Crystal	Symmetry	Case	Functional	Result	experiment
Pu2Rh2In	P4/mbm	+0.8% uniaxial strain along [100]	PBEsol	unit cell dimension c 3.655 Å; mass per unit volume 13.30 g cm⁻³; mean nearest-neighbour distance 2.781 Å; shortest Pu–X distance (X in the first shell) 2.758 Å; largest Pu–ligand distance in the first coordination shell 2.925 Å; mean transverse normal strain -0.321 %	-
HfZrS2Se2	P3m1	-	rVV10	computed energy band gap 0.61 eV	-
ZnO	R3m	-2% biaxial strain in the (10-10) plane	CHGNet 0.3.0 (machine-learned potential)	elastic strain energy 4.475 meV per atom; average in-plane stress (tensile positive) -2.884 GPa	-
FeSi	Pm-3m	-	revTPSS	D(E) averaged from about 0.2 eV below to about 0.2 eV above EF 0.313 states/eV per atom; mean Fermi velocity ⟨vF⟩ 1.771 10⁵ m/s	-
Mg5RhCu	P4/mmm	-	r2SCAN+SOC	heat of formation -0.13 eV atom⁻¹	-
YCuC	P42/mmc	-	HSE06	C33 207.3 GPa; C44 39.68 GPa; ν (Hill average) 0.304; polycrystalline longitudinal elastic wave velocity vl 5.802 km s⁻¹; S-wave velocity of the polycrystalline material 3.081 km s⁻¹; θD from the mean sound velocity 407.4 K	-
ferroelectric LiTaO3	R3c	-	HSE06	computed smallest direct gap 5.339 eV	smallest direct gap 4.9 eV (298 K)
Cu2ZnSiSe4	Pmn21	-	r2SCAN	computed energy band gap 0.93 eV	band gap 2.2 eV (wurtz-stannite, indirect, E parallel to c, extrapolated to 0 K)